Calculated properties

Neutral vanadium on the silicon site (9-fold site) in VPt₂Si₃ (Pmc2₁, #26) (24-atom cell, from the pure elements) was studied in PET-OMat-S (machine-learned potential), where its formation energy equals 1.1 eV.
A neutral hydrogen interstitial defect (Hᵢ) in α-AlF₃ (32-atom cell, Al-rich) was studied in PET-OMat-S (machine-learned potential), where its formation energy equals 2.6 eV.
Within GGA-PBEsol, neutral gallium on the aluminum site (GaAl) in ordered Ga₀.₅Al₀.₅N (P3m1, #156) (under -2% of biaxial strain in the (0001) plane, 36-atom cell, from the pure elements) is found to have a formation energy of 1.8 eV.
Neutral ruthenium on the antimony site (RuSb) in marcasite-type RuSb₂ (Pnnm, #58) (under +0.8% of biaxial strain in the (001) plane, 24-atom cell, Ru-rich) was studied in PET-OMat-S (machine-learned potential), where its formation energy equals 2.7 eV.